Calculated properties

Compound & System & Functional & Remark & Bader charge of the kicked Si (before the kick) [e] & Mean Bader charge of the Si bonded to it (before the kick) [e] \\
\hline
Br/Si(100)-(2×1) (two Br per dimer, one on each atom) & recoil ejection of SiBr from the surface, outward momentum normal to the surface imparted to the entire SiBr moiety, attached via 3 Si–Si bonds with its Si lying 2.10 Å beneath the topmost atom, 1.18 nm² simulation cell, 0 K & r2SCAN & Bader's method divides the host's own bonds unreliably & 0.59 & 0.21 \\